DFT results

Formula  Space group  Method  Remark  Result
PbMnIn4S8  R3m  r2SCAN meta-GGA  -  occupied In 5s band center relative to the Fermi level -7.20 eV; number of 5p electrons per indium atom in filled states 1.5; number of 3p electrons per sulfur atom in filled states 4.7; occupied S 3p band center relative to the Fermi level -3.62 eV
UNiAs2  P4/nmm  r2SCAN meta-GGA  -  unsigned on-site spin magnetic moment (U, w/ SOC) 1.98 μ_B
F5 Ni1 Ru1  C2/c, no. 15  r2SCAN+U  -  ΔH_f -1.89 eV per atom
Na2 S3 Ti1  C2/m, no. 12  r2SCAN shifted to the HSE06 gap  -  index of refraction at 589 nm for light polarized perpendicular to the ab-plane 2.84; index of refraction along b at a wavelength of 589 nm 3.37; refractive index n_a at 589 nm 3.50
Ag1 Cl6 Cs2 Ga1  Fm3̄m, no. 225  HSE06 hybrid DFT  -  calculated band gap 2.30 eV
Cu2 F8 Ta1  P3̄m1, no. 164  r2SCAN meta-GGA  -  Ta–F nearest-neighbor distance 1.91 Å; Cu–F nearest-neighbor distance 1.98 Å
F6 Na2 W1  P4₂/mnm, no. 136  r2SCAN+U  -  magnetic moment per atom 0.22 μB per atom
Nb12 P7  P6̄, no. 174  r2SCAN meta-GGA  -  resistivity–mean free path product along the worst axis 62.2 ×10⁻¹⁶ Ω m²
Sc3Au3Sb4  I-43d  r2SCAN meta-GGA  -  number of 5p electrons per antimony atom in filled states 3.8; occupied Sb 5p band center relative to the valence band maximum -2.94 eV
Au1 Cl1 Cs3 H1  P2₁/m, no. 11  r2SCAN+rVV10  -  number of 5p electrons per cesium atom in filled states 6.0; occupied Cs 5p band center relative to the valence band maximum -8.24 eV; number of 5d electrons per gold atom in filled states 10; occupied Au 5d band center relative to the valence band maximum -2.09 eV; number of 1s electrons per hydrogen atom in filled states 1.6; occupied H 1s band center relative to the valence band maximum -0.14 eV
Na2InPuI6  R3  r2SCAN+rVV10  -  electron effective mass 20.00 m0
La8 Te1  P6̄2m, no. 189  r2SCAN meta-GGA  -  partial DOS of La 5d states at E_F per eV and La atom 1.21; partial DOS of La 4f states at E_F per eV and La atom 0.12; partial DOS of Te 5s states at E_F per eV and Te atom 0.014; partial DOS of Te 5p states at E_F per eV and Te atom 0.14
Br8 In2 Pb1  C2/c, no. 15  r2SCAN+rVV10  -  ΔH_f -0.96 eV per atom
Au1 Co1 Zn6  P4/mmm, no. 123  r2SCAN meta-GGA  -  DOS at the Fermi level (SOC included) 0.24 per eV per atom
F6 Mn1 Sn2  C2/c, no. 15  r2SCAN+U  -  calculated E_g^dir 3.46 eV; calculated band gap with SOC 3.35 eV
Se3 Zr1  Cmcm, no. 63  r2SCAN+rVV10  elastically unstable  density 5.57 g/cm3